Simulation summary

When Sc4GaC2Sb (P-6m2) (on the lattice of Sc4SnC2Sb) is calculated with DFT-r2SCAN, the DOS near E_F (about ±0.2 eV) is 0.274 states/eV per atom.
We ran r²SCAN+rVV10 on AgCr2BiF8 (I422) and found that its heat of formation is -2.45 eV per atom.
When CaBiSe3 (C2/m) is calculated with DFT-HSE06, the volume per atom is 31.5 A^3/atom.
We ran DFT-r2SCAN on Ba3Lu4O9 (R32) (+5.4% [11-20]/[1-100] shear strain) and found that its lowest optical phonon frequency at Γ (imaginary shown as negative) is 24.02 cm-1, its mean electronic dielectric constant ε_∞ is 4.030 and its zero-frequency electronic refractive index (directional average) is 2.008.
We ran GW (G0W0@PBE) on PtS2 (R-3m) (-3.6% biaxial strain in the (0001) plane, other dimensions held) and found that its computed direct gap E_g,dir is 1.341 eV.
When Sc2SbAsSe6 (Pm) is calculated with DFT-PBEsol, the crystal density is 5.053 g/cm3, the ⟨d_NN⟩ is 2.645 Å, the lattice constant a is 6.655 Å, the cell parameter along the b axis is 3.839 Å, the cell parameter along the c axis is 10.01 Å and the angle β between the conventional lattice vectors a and c is 102.3 deg.
When MnGa4 (Im-3m) is calculated with LDA+SOC, the magnetic moment per atom is 0.00 μB/atom.
When Cs2K2Mg4Sb3As (I4mm) is calculated with PET-OMat-S+D3(BJ) (machine-learned potential), the Voigt–Reuss–Hill shear modulus is 12.32 GPa, the Young's modulus (Voigt–Reuss–Hill average) is 31.22 GPa, the highest Gamma-point phonon wavenumber of the calculated cell is 285.8 cm-1, the E_mix (ref. CsKMg2Sb2 and CsKMg2As2, both P4mm) is 10.74 meV atom⁻¹, the Poisson's ratio ν_H in the Hill approximation is 0.267 and the speed of sound (longitudinal, polycrystalline) is 3.198 km s⁻¹.
We ran DFT (LDA) on TiFeMo (Imma) (remark: doubtful: it includes the strain energy of another functional's geometry) and found that its heat of formation is -0.15 eV per atom.
We ran DFT-r2SCAN on Mn6N (P-31m) (biaxial ε_∥ = +0.8%, (0001) plane) and found that its volume per atom is 9.9 A^3/atom.
We ran mBEEF on RhPtAl2 (Cmmm) and found that its heat of formation is -1.21 eV per atom.
We ran DFT-HSE06 on SnGeSi8 (Cm) and found that its computed E_g is 0.90 eV.
When Li2Al2SSe3 (C2) is calculated with DFT-r2SCAN, the volume per atom is 22.3 A^3/atom.
We ran DFT-HSE06 on La3YTe4F4 (P2/m) and found that its average bond length from La to its 6 closest atoms is 2.952 Å and its average bond length from Y to its 6 closest atoms is 2.455 Å.
We ran MS0 on Hf3VSi2 (Cmmm) and found that its volume per atom is 16.9 A^3/atom.
When Ge3Si3C2 (R3m) is calculated with DFT (LDA), the DOS near E_F (about ±0.2 eV) is 0.139 states/eV per atom.